Within r2SCAN+rVV10, a ZrN(100) (Fm-3m)/MgCu2(100) (Fd-3m) junction is found to have a work of separation of 1.89 J/m², a shortest distance across of 2.02 Å and a contact potential of -2.12 eV.

Fm-3m NaBr(110) on P21/c La2SiO5(010) was studied in r2SCAN+rVV10 with HSE06 band edges, where its valence offset (film less substrate) equals 0.477 eV and its conduction offset (film less substrate) equals -0.427 eV.

a film of Rh(001) on Mg2SiO4(100) was studied in r2SCAN+rVV10, where its spacing equals 2.10 Å.

β-Al0.25In0.25Ga1.5O3/β-Al0.5Ga1.5O3 on β-Ga2O3(010) was studied in a dielectric-dependent hybrid+SOC (remark: this method failed a lab check: barrier for holes), where its hole barrier from the first layer into the second equals -0.0453 eV.

a Sc2C(0001) (P-3m1)/WSi2(110) (I4/mmm) junction, coincidence cell 2 was studied in r2SCAN+rVV10, where its work of separation equals 3.47 J/m², its shortest distance across equals 2.66 Å and its contact potential equals -0.272 eV.

Within r2SCAN+rVV10 with HSE06 band edges, a film of V(110) on MgO(001) is found to have an electron barrier of 2.43 eV.

the TiAl(001) (P4/mmm)/ZnO(10-10) (P63mc) contact was studied in r2SCAN+rVV10 with HSE06 band edges (remark: this method failed a lab check: a barrier's change between two metals on one substrate), where its electron barrier equals -0.192 eV and its hole barrier equals 2.71 eV.

P42/mnm RuO2(100) on Fm-3m Li2Te(111), fit 3 was studied in r2SCAN+rVV10, where its shortest distance across equals 1.89 Å and its interface dipole equals 1.35 eV.

the ZnAl2Te4(100) (I-4)/AgGaS2(101) (I-42d) interface was studied in r2SCAN+rVV10 with HSE06 band edges, where its valence offset (film less substrate) equals 0.157 eV and its conduction offset (film less substrate) equals 0.0819 eV.

the ZrGe2(021) (Cmcm)/Ag2BaS2(0001) (P-3m1) contact was studied in r2SCAN+rVV10 with HSE06 band edges (remark: this method failed a lab check: a barrier's change between two metals on one substrate), where its electron barrier equals 0.948 eV and its hole barrier equals 1.04 eV.

Within r2SCAN, C3 U2 Y1 (I4/mmm) (non-spin-polarized) is found to have a density of 10.76 g/cm³, a cohesive energy of 6.58 eV/atom and a states at Fermi level of 1.639 per eV per atom.

Y2HTe (P63mc) was studied in r2SCAN+rVV10 (remark: the crystal is unstable), where its energy given off on taking up solid Mg equals 0.28 eV per Mg atom.

a TaS2(0001) (P63/mmc)/MgAu(111) (Pm-3m) junction was studied in r2SCAN+rVV10, where its work of separation equals 1.55 J/m², its shortest distance across equals 2.35 Å and its contact potential equals 2.61 eV.

Within r2SCAN+rVV10, Fm-3m BaF2(110) on C2/m BaBiO3(111) is found to have a work of separation of 0.694 J/m², a shortest distance across of 2.54 Å and an interface dipole of -1.89 eV.

Within r2SCAN+rVV10 with HSE06 band edges, the WSi2(110) (I4/mmm)/Ge(111) (Fd-3m) contact (remark: this method failed a lab check: a barrier's change between two metals on one substrate) is found to have an electron barrier of 0.807 eV and a hole barrier of -0.136 eV.

Within r2SCAN+rVV10 with HSE06 band edges, the MoO3(100) (Pnma)/Al2TiO5(010) (Cmcm) interface is found to have a valence offset (film less substrate) of -0.533 eV and a conduction offset (film less substrate) of -2.05 eV.